Calculations on arsenic (As) (space group No. 221) with HSE06+D3(BJ) yield a calculated Eg of 0.0 eV. Measurements on As (amorphous) find a band gap of 1.18 eV (300 K). With hybrid DFT (HSE06), we obtain for MgLi2SiSe4 (space group No. 121) a calculated Eg of 3.4 eV. With hybrid DFT (HSE06), we obtain for MgMn3SSe3 (space group No. 156) a calculated Eg of 2.1 eV. Calculations on C6H12AgN2O8 (space group No. 2) (-1.2% (001) biaxial strain) with r²SCAN+D3(BJ) yield a calculated Eg of 0.0 eV. Calculations on Mn3Co5Ni2 (space group No. 156) with DFT (r2SCAN) yield a calculated Eg of 0.0 eV. With HSE06+D3(BJ), we obtain for VPtS2Se2 (space group Pm) (remark: doubtful) a calculated Eg of 0.5 eV. Calculations on C6H5FN2 (space group No. 2) with EV93 yield a calculated Eg of 3.7 eV. Calculations on Na2ScInCl6 (space group No. 146) (ordered, space group R3, 50% unlike pairs) with DD-RSH-CAM yield a calculated Eg of 5.4 eV. With hybrid DFT (HSE06), we obtain for Pb4SnSe3Te2 (space group R3m) a calculated Eg of 0.7 eV. Calculations on beta-dichromium nitride (space group No. 162) (under uniaxial strain of +3% in the [1-100] direction) with WC yield a calculated Eg of 0.0 eV. Experiment gives unstrained Cr2N (P-31m) a band gap of 0 eV (metallic, no gap). Calculations on SrPdFeAs2 (space group No. 22) with MS-B86bl yield a calculated Eg of 0.0 eV. With DFT (PBEsol), we obtain for LaAgAuGa2 (space group No. 129) a calculated Eg of 0.0 eV. Calculations on Ac2HfN2Se2 (space group No. 139) (cell parameters taken from Ac2HfN2S2) with DFT (r2SCAN) yield a calculated Eg of 1.4 eV. With HSE03, we obtain for Cu2ZnSnS4 (space group I-42m) (+1.5% uniaxial strain along [110]) a calculated Eg of 1.1 eV. With GLLB-SC, we obtain for AlSe2 (space group P1) a calculated Eg of 2.3 eV. Calculations on In4GaP3As2 (space group No. 44) (+1% (001) biaxial strain) with DFT (r2SCAN) yield a calculated Eg of 0.6 eV.